DFT results

Li2 Nb1 O4 Ta1 [Pm, monoclinic] by HSE06 with spin-orbit coupling → ΔEg (smallest vertical gap minus band gap, HSE06 with SOC) 0.21 eV, HSE06 band gap reduction due to spin-orbit coupling 0.02 eV
Ca1 Sn1 Te2 [Fd-3m, cubic] by HSE06 with spin-orbit coupling → ΔEg (smallest vertical gap minus band gap, HSE06 with SOC) 0.00 eV, HSE06 band gap reduction due to spin-orbit coupling 0.14 eV
BiAuO2 [P21/m] by HSE06 with spin-orbit coupling → ΔEg (smallest vertical gap minus band gap, HSE06 with SOC) 0.64 eV, HSE06 band gap reduction due to spin-orbit coupling 0.27 eV
Al5 Ga4 Sb9 [C2, monoclinic] by HSE06 with spin-orbit coupling → ΔEg (smallest vertical gap minus band gap, HSE06 with SOC) 0.17 eV, HSE06 band gap reduction due to spin-orbit coupling 0.23 eV
CuAl5O8 [P4332] by HSE06 with spin-orbit coupling → ΔEg (smallest vertical gap minus band gap, HSE06 with SOC) 0.08 eV, HSE06 band gap reduction due to spin-orbit coupling 0.02 eV
Cu1 Rb1 Te1 [P6_3/mmc, hexagonal] by HSE06 with spin-orbit coupling → ΔEg (smallest vertical gap minus band gap, HSE06 with SOC) 0.00 eV, HSE06 band gap reduction due to spin-orbit coupling 0.18 eV
Bi1 K1 Te2 [Fd-3m, cubic] by HSE06 with spin-orbit coupling → ΔEg (smallest vertical gap minus band gap, HSE06 with SOC) 0.20 eV, HSE06 band gap reduction due to spin-orbit coupling 0.88 eV
HgZn3Te4 [I-42m] by HSE06 with spin-orbit coupling → ΔEg (smallest vertical gap minus band gap, HSE06 with SOC) 0.00 eV, HSE06 band gap reduction due to spin-orbit coupling 0.31 eV
Al2 Be1 C2 [P-3m1, trigonal] by HSE06 with spin-orbit coupling → ΔEg (smallest vertical gap minus band gap, HSE06 with SOC) 0.99 eV, HSE06 band gap reduction due to spin-orbit coupling 0.00 eV
As2 Cd2 Sr1 [P6_3/mmc, hexagonal] by HSE06 with spin-orbit coupling → ΔEg (smallest vertical gap minus band gap, HSE06 with SOC) 0.00 eV, HSE06 band gap reduction due to spin-orbit coupling 0.02 eV
CsKNaBP2 [P4/nmm] by HSE06 with spin-orbit coupling → ΔEg (smallest vertical gap minus band gap, HSE06 with SOC) 0.06 eV, HSE06 band gap reduction due to spin-orbit coupling 0.02 eV
Rb1 Sb1 Te2 [R-3m, rhombohedral] by HSE06 with spin-orbit coupling → ΔEg (smallest vertical gap minus band gap, HSE06 with SOC) 0.42 eV, HSE06 band gap reduction due to spin-orbit coupling 0.19 eV